Computed values

## alpha-molybdenum(II) chloride
rev-vdW-DF2 results
shortest Cl-Mo distance: 2.383 Å
shortest Mo-Mo distance: 2.603 Å